Relaxed structures from a DFT study of the aqueous equilibrium [Zn(C10H13N2O8)]⁻ ⇌ [Zn(C10H12N2O8)]²⁻ + H⁺; ligand, in any protonation state: ethylenediaminetetraacetate

They can include metastable forms and fragments. Learned potentials proposed many of the starting structures.

A dissolved species (10 C, 15 H, 2 N, 9 O and 1 Zn atoms, charge -1, singlet), relaxed in B3LYP-D4 in a continuum of water:
37
pbc="F F F"
Zn -0.381 -0.258 -1.153
O -2.076 -0.404 0.065
C -2.314 0.633 0.789
O -3.147 0.664 1.706
C -1.555 1.92 0.438
N -0.289 1.726 -0.291
C -0.156 2.631 -1.441
C -0.902 2.117 -2.683
O -1.119 0.861 -2.755
O -1.207 2.941 -3.567
C 0.899 1.713 0.586
C 0.889 0.527 1.539
N 0.767 -0.801 0.88
C 0.196 -1.753 1.857
C -0.404 -3.011 1.24
O 0.12 -4.108 1.333
O -1.57 -2.882 0.618
C 2.06 -1.295 0.378
C 2.474 -0.771 -1
O 3.683 -0.81 -1.297
O 1.554 -0.378 -1.794
H -2.248 2.498 -0.192
H -1.4 2.504 1.36
H -0.488 3.655 -1.206
H 0.905 2.688 -1.727
H 0.949 2.635 1.193
H 1.789 1.697 -0.056
H 0.043 0.633 2.231
H 1.804 0.563 2.155
H 0.956 -2.071 2.59
H -0.613 -1.249 2.401
H 2.871 -1.096 1.099
H 2.001 -2.387 0.254
O -0.892 -2.114 -2.092
H -1.885 -1.924 0.553
H -1.169 -2.788 -1.445
H -0.141 -2.506 -2.567

A dissolved species (10 C, 13 H, 2 N, 8 O and 1 Zn atoms, charge -1, singlet), relaxed in B3LYP-D4 in a continuum of water:
34
pbc="F F F"
Zn 1.04 0.77 -0.224
O -0.387 2.14 0.917
C -0.914 1.6 1.879
O -1.759 2.223 2.681
C -0.664 0.169 2.291
N 0.172 -0.579 1.348
C 1.405 -1.077 1.971
C 2.484 0.014 2.091
O 2.441 0.982 1.254
O 3.36 -0.119 2.965
C -0.594 -1.567 0.56
C -1.415 -0.878 -0.531
N -0.549 -0.124 -1.46
C 0.132 -0.99 -2.439
C 1.587 -1.347 -2.106
O 2.183 -0.67 -1.207
O 2.117 -2.264 -2.769
C -1.169 1.051 -2.082
C -0.15 2.164 -2.386
O 0.928 2.189 -1.695
O -0.443 3.006 -3.256
H -0.192 0.212 3.286
H -1.642 -0.317 2.441
H 1.224 -1.521 2.963
H 1.834 -1.861 1.33
H 0.12 -2.27 0.111
H -1.27 -2.153 1.206
H -2.128 -0.175 -0.079
H -2.006 -1.638 -1.07
H 0.17 -0.483 -3.415
H -0.429 -1.925 -2.592
H -1.893 1.487 -1.378
H -1.716 0.8 -3.006
H -1.878 3.151 2.398

A dissolved species (10 C, 17 H, 2 N, 10 O and 1 Zn atoms, charge -1, singlet), relaxed in B3LYP-D4 in a continuum of water:
40
pbc="F F F"
Zn 0.638 -0.955 -0.427
O -0.618 -1.905 0.901
C -0.689 -1.441 2.088
O -1.47 -1.867 2.962
C 0.284 -0.327 2.492
N 0.961 0.35 1.369
C 2.329 0.791 1.726
C 3.311 -0.234 2.313
O 4.208 0.242 3.049
O 3.213 -1.463 2.015
C 0.218 1.571 0.954
C -1.115 1.296 0.282
N -0.969 0.536 -0.982
C -0.401 1.335 -2.083
C 1.112 1.183 -2.294
O 1.717 0.225 -1.708
O 1.662 1.994 -3.066
C -2.189 -0.182 -1.346
C -3.402 0.675 -1.658
O -4.491 -0.08 -1.835
O -3.414 1.886 -1.757
H -0.249 0.395 3.133
H 1.031 -0.824 3.125
H 2.271 1.626 2.444
H 2.803 1.186 0.813
H 0.867 2.144 0.278
H 0.037 2.21 1.837
H -1.776 0.724 0.947
H -1.605 2.265 0.099
H -0.621 2.407 -1.957
H -0.861 1.026 -3.033
H -2.462 -0.874 -0.537
H -2 -0.802 -2.234
O -0.025 -2.304 -2.063
O 2.248 -2.302 -0.199
H -5.253 0.487 -2.063
H 0.733 -2.758 -2.466
H -0.601 -3.016 -1.743
H 1.925 -3.206 -0.064
H 2.642 -2.013 0.689

A dissolved species (10 C, 15 H, 2 N, 9 O and 1 Zn atoms, charge -1, singlet), relaxed in B3LYP-D4 in a continuum of water:
37
pbc="F F F"
Zn 0.259 -0.783 0.879
O 1.62 -2.353 1.077
C 2.604 -2.318 0.264
O 3.552 -3.128 0.263
C 2.643 -1.158 -0.745
N 1.311 -0.595 -1.005
C 0.549 -1.376 -1.997
C -0.901 -1.693 -1.608
O -1.704 -1.993 -2.504
O -1.188 -1.678 -0.355
C 1.324 0.855 -1.282
C -0.066 1.467 -1.164
N -0.744 1.231 0.142
C -0.313 2.191 1.172
C 0.996 1.839 1.883
O 1.346 0.612 1.913
O 1.621 2.761 2.441
C -2.206 1.325 -0.071
C -3.05 0.682 1.023
O -3.095 -0.644 1.048
O -3.697 1.332 1.827
H 3.145 -1.487 -1.669
H 3.273 -0.381 -0.287
H 0.552 -0.88 -2.981
H 1.031 -2.356 -2.133
H 1.695 1.057 -2.303
H 2.024 1.325 -0.581
H 0.01 2.55 -1.36
H -0.707 1.051 -1.951
H -1.069 2.218 1.973
H -0.241 3.212 0.76
H -2.522 2.377 -0.164
H -2.453 0.811 -1.008
O -0.794 -1.363 2.657
H -2.484 -1.077 0.369
H -0.563 -2.26 2.947
H -1.759 -1.37 2.531

A dissolved species with 12 outer waters (10 C, 37 H, 2 N, 20 O and 1 Zn atoms, charge -1, singlet), relaxed in B3LYP-D4 in a continuum of water:
70
pbc="F F F"
Zn -0.297 -0.257 0.598
O -1.776 1.226 1.154
C -2.478 0.912 2.116
O -3.315 1.737 2.677
C -2.437 -0.466 2.744
N -1.454 -1.367 2.128
C -0.389 -1.763 3.059
C 0.707 -0.695 3.196
O 0.817 0.165 2.258
O 1.467 -0.747 4.184
C -2.065 -2.468 1.351
C -2.632 -1.963 0.023
N -1.586 -1.343 -0.82
C -0.725 -2.32 -1.509
C 0.698 -2.447 -0.967
O 1.04 -1.757 0.038
O 1.47 -3.237 -1.569
C -2.055 -0.273 -1.709
C -1.013 0.833 -1.905
O -0.026 0.872 -1.1
O -1.194 1.673 -2.815
H -2.224 -0.327 3.816
H -3.455 -0.884 2.686
H -0.775 -2.014 4.06
H 0.114 -2.658 2.666
H -1.287 -3.221 1.166
H -2.872 -2.958 1.922
H -3.408 -1.209 0.21
H -3.115 -2.805 -0.502
H -0.632 -2.057 -2.573
H -1.175 -3.325 -1.479
H -2.931 0.215 -1.257
H -2.366 -0.649 -2.697
H -3.248 2.675 2.239
O 2.923 -1.302 -3.31
H 3.304 -0.652 -2.673
H 2.515 -1.985 -2.75
O 3.912 0.097 3.222
H 3.045 -0.122 3.644
H 3.883 1.057 3.092
O -3.092 4.034 1.576
H -3.263 4.768 2.187
H -2.146 4.149 1.272
O 3.644 -1.073 0.708
H 2.696 -1.295 0.569
H 3.712 -0.664 1.603
O 1.561 2.804 1.721
H 1.874 2.686 0.796
H 1.344 1.896 2.021
O 4.019 -3.625 -0.473
H 3.124 -3.533 -0.872
H 4.107 -2.799 0.043
O 0.894 -4.344 -4.025
H 1.31 -3.736 -4.654
H 1.066 -3.939 -3.142
O -3.603 1.908 -4.132
H -4.016 2.69 -3.738
H -2.749 1.807 -3.649
O -0.567 4.359 0.741
H 0.117 3.78 1.15
H -0.444 4.258 -0.231
O 2.108 2.487 -1.014
H 1.836 3.315 -1.446
H 1.309 1.909 -1.116
O 4.027 0.512 -1.509
H 3.414 1.271 -1.399
H 3.937 -0.004 -0.672
O -0.137 4.113 -2.015
H -0.504 3.266 -2.367
H -0.547 4.811 -2.548

A dissolved species with 12 outer waters (10 C, 39 H, 2 N, 21 O and 1 Zn atoms, charge -1, singlet), relaxed in B3LYP-D4 in a continuum of water:
73
pbc="F F F"
Zn -0.331 0.385 0.336
O -1.964 -0.139 1.564
C -2.385 0.797 2.33
O -3.182 0.625 3.27
C -1.909 2.221 2.026
N -0.624 2.304 1.307
C -0.651 3.303 0.232
C -1.227 2.748 -1.071
O -1.22 1.486 -1.233
O -1.626 3.568 -1.93
C 0.54 2.46 2.205
C 0.744 1.241 3.091
N 0.899 -0.04 2.351
C 0.518 -1.151 3.253
C 0.189 -2.438 2.512
O 0.966 -3.379 2.428
O -1.005 -2.519 1.947
C 2.267 -0.242 1.852
C 2.574 0.317 0.467
O 3.768 0.331 0.107
O 1.603 0.685 -0.276
H -2.7 2.661 1.4
H -1.881 2.799 2.963
H -1.195 4.215 0.521
H 0.381 3.602 -0.008
H 0.412 3.34 2.86
H 1.424 2.641 1.58
H -0.115 1.138 3.765
H 1.626 1.417 3.732
H 1.321 -1.368 3.975
H -0.378 -0.857 3.813
H 3.016 0.144 2.564
H 2.457 -1.319 1.753
O -0.6 -1.43 -0.678
H -1.511 -1.645 1.969
H -0.69 -2.18 -0.066
H 0.122 -1.699 -1.329
O -1.561 6.292 -1.548
H -1.578 5.312 -1.675
H -1.68 6.657 -2.437
O -0.045 -3.308 -4.413
H -0.828 -2.693 -4.436
H -0.411 -4.177 -4.188
O -3.462 -1.96 4.213
H -2.771 -2.487 3.786
H -3.357 -1.057 3.826
O -1.618 3.199 -4.636
H -1.707 3.339 -3.66
H -2.526 3.111 -4.962
O -0.58 0.763 -3.816
H -0.885 1.568 -4.295
H -0.869 0.942 -2.889
O 3.775 -3.239 3.166
H 4.165 -2.875 2.341
H 2.816 -3.264 2.982
O 2.449 -3.588 -0.262
H 2.026 -3.087 -0.998
H 1.842 -3.513 0.493
O -2.05 -1.481 -4.421
H -2.529 -1.57 -3.565
H -1.523 -0.655 -4.292
O 2.039 0.371 -2.988
H 1.165 0.595 -3.384
H 1.94 0.608 -2.037
O 4.737 -2.328 0.643
H 3.951 -2.775 0.244
H 4.552 -1.375 0.514
O 1.295 -2.176 -2.329
H 0.864 -2.621 -3.103
H 1.66 -1.316 -2.661
O -3.134 -1.483 -1.853
H -2.255 -1.451 -1.41
H -3.541 -2.303 -1.536

A dissolved species with 12 outer waters (10 C, 38 H, 2 N, 21 O and 1 Zn atoms, charge -2, singlet), relaxed in B3LYP-D4 in a continuum of water:
72
pbc="F F F"
Zn -0.484 0.432 -0.273
O -1.855 3.88 -2.007
C -1.295 2.806 -1.719
O -1.597 2.095 -0.699
C -0.219 2.285 -2.678
N 0.643 1.211 -2.164
C 0.748 0.092 -3.098
C -0.486 -0.799 -3.067
O -1.265 -0.697 -2.088
O -0.632 -1.639 -4.007
C 1.963 1.695 -1.726
C 1.862 2.517 -0.453
N 1.257 1.745 0.643
C 0.628 2.595 1.654
C -0.445 1.838 2.425
O -0.837 0.741 1.939
O -0.895 2.341 3.49
C 2.165 0.752 1.231
C 1.887 -0.713 0.886
O 2.642 -1.574 1.402
O 0.927 -1.006 0.108
H 0.378 3.145 -3.023
H -0.774 1.924 -3.558
H 1.591 -0.549 -2.8
H 0.944 0.419 -4.134
H 2.604 0.819 -1.557
H 2.444 2.305 -2.512
H 1.239 3.405 -0.629
H 2.869 2.881 -0.179
H 1.357 3.021 2.366
H 0.129 3.44 1.158
H 3.209 0.95 0.935
H 2.148 0.819 2.329
O -2.127 -0.996 0.37
H -2.815 -0.621 0.974
H -2.575 -1.238 -0.455
O -0.078 4.793 4.366
H -0.862 5.163 4.798
H -0.369 3.905 4.037
O 1.847 -3.207 -3.889
H 1.661 -3.32 -2.93
H 1.083 -2.676 -4.181
O -1.526 -3.842 -2.604
H -1.424 -4.639 -3.144
H -1.322 -3.092 -3.214
O 1.354 -4.058 1.404
H 1.203 -4.099 0.434
H 1.856 -3.214 1.494
O 0.899 -3.427 -1.261
H -0.003 -3.59 -1.619
H 0.868 -2.535 -0.843
O -1.304 -3.269 1.872
H -1.516 -2.543 1.246
H -0.374 -3.532 1.679
O -0.746 -1.33 3.786
H -0.706 -0.607 3.12
H -0.979 -2.114 3.237
O -3.965 0.099 2.094
H -4.823 -0.335 2.214
H -3.592 0.226 3.006
O -2.753 0.532 4.504
H -2.177 -0.262 4.464
H -2.143 1.248 4.195
O 4.707 -0.891 3.072
H 3.963 -1.135 2.468
H 5.122 -1.735 3.304
O 0.247 -1.136 -6.563
H -0.031 -1.293 -5.629
H 1.192 -1.348 -6.573
O -3.762 2.653 0.91
H -3.897 1.781 1.338
H -2.987 2.508 0.319
